At the r2SCAN level, La3Co2Ga3(100) surface (C2/m) (NSP calculation) shows an E_surf of 0.74 J/m².
According to HSE06, mullite-type Bi2Fe2Al2O9 has a calculated minimum direct band gap of 3.79 eV.
According to HSE06+D3, Cu3TaSe2S2 (Cmm2) has a calculated E_gap of 2.57 eV.
At the RPBE level, La2Rh2Au(111) surface (Cmmm) (remark: on (111), next to La and Rh) shows an activation barrier Ea for dissociating gaseous N2 on the surface, calculated with the RPBE functional of 1.89 eV, a RPBE energy of the N2 dissociation transition state relative to the gas-phase molecule and clean surface of 1.885 eV and a RPBE energy of N2 fragments coadsorbed on neighboring sites of 0.60 eV.